Task: estimate the r2SCAN meta-GGA result for chalcopyrite ZnGeAs2 (I-42d) (-3% uniaxial strain along [001]).
Answer: strain energy 5.006 meV per atom and tension-positive uniaxial stress -2.261 GPa

Task: estimate the SevenNet-0 (machine-learned potential) result for ordered Hf0.5Ti0.5O2 (I41md, no. 109) (+1.5% (001) biaxial strain).
Answer: strain energy 4.875 meV per atom and average in-plane stress (tensile positive) 4.327 GPa

Task: estimate the PBE+D3(BJ) result for TiMoS4 (P-6m2) (-1.5% biaxial strain in the (0001) plane).
Answer: strain energy 6.774 meV per atom and average in-plane stress (tensile positive) -3.851 GPa

Task: estimate the PBE+D3(BJ) result for ordered Ga0.5Al0.5Sb0.75P0.25 (P3m1, no. 156) (+3% (0001) biaxial strain) (remark: doubtful: it includes the strain energy of another functional's geometry).
Answer: strain energy 12.95 meV per atom

Q: What does MACE-MPA-0+D3(BJ) (machine-learned potential) give for K2HgTiTe4 (I-42m, no. 121) (-3% (001) biaxial strain)?
A: The strain energy is 6.323 meV per atom and the average in-plane stress (tensile positive) is -1.056 GPa.

Q: What does SevenNet-l3i5 (machine-learned potential) give for L12 CuPt3 (Pm-3m, no. 221) (shear strain of +2.4% between the [110] and [001] directions)?
A: The strain energy is 2.402 meV per atom and the shearing stress (τ) is 2.161 GPa.

Task: estimate the SevenNet-l3i5 (machine-learned potential) result for MnFe2Ni9 (P4/mmm) (+3% biaxial strain in the (110) plane, other dimensions held).
Answer: strain energy 24.75 meV per atom and average in-plane stress (tensile positive) 11.43 GPa

Q: What does GGA-PBEsol give for MgPbS2 (Pmmn, no. 59) (-1% axial strain in the [100] direction)?
A: The strain energy is 0.632 meV per atom and the tension-positive uniaxial stress is -0.903 GPa.

Q: What does rigid-ion Morse (force field) give for Sr3ZrTi2O9 (P-3m1) (+0.75% biaxial strain in the (11-20) plane)?
A: The strain energy is 1.461 meV per atom and the average in-plane stress (tensile positive) is 2.400 GPa.

Task: estimate the CHGNet 0.3.0 (machine-learned potential) result for ordered Ta0.5Nb0.5SF2 (P4/mmm, no. 123) (-3% [100] uniaxial strain, lateral dimensions fixed).
Answer: strain energy 15.22 meV per atom and tension-positive uniaxial stress -8.130 GPa

Q: What does SevenNet-l3i5 (machine-learned potential) give for ordered Ca3Sn0.5Ge0.5O (P4/mmm, no. 123) (+2.4% biaxial strain parallel to (001), zero out-of-plane strain)?
A: The strain energy is 10.16 meV per atom and the average in-plane stress (tensile positive) is 2.913 GPa.

Q: What does Stillinger-Weber (force field) give for ordered Cd0.75Zn0.25Se (P3m1, no. 156) (-2.25% (0001) biaxial strain)?
A: The strain energy is 10.58 meV per atom and the average in-plane stress (tensile positive) is -2.932 GPa.

Task: estimate the PBE+D3(BJ) result for ordered HfSSe0.5Te0.5 (P3m1, no. 156) (+2.4% (0001) biaxial strain).
Answer: strain energy 10.92 meV per atom and average in-plane stress (tensile positive) 3.152 GPa

Q: What does r2SCAN meta-GGA give for K4CdP2 (R-3m) (+0.8% uniaxial strain along [11-20])?
A: The strain energy is 0.190 meV per atom and the tension-positive uniaxial stress is 0.210 GPa.

Task: estimate the SevenNet-0 (machine-learned potential) result for rock-salt ScN (Fm-3m, no. 225) (+3% (001) biaxial strain).
Answer: strain energy 19.17 meV per atom and average in-plane stress (tensile positive) 8.933 GPa

Q: What does PET-MAD-S 1.6 (machine-learned potential) give for K2TaNbO6 (P4mm) (-0.75% uniaxial strain along [100])?
A: The strain energy is 0.668 meV per atom and the tension-positive uniaxial stress is -2.231 GPa.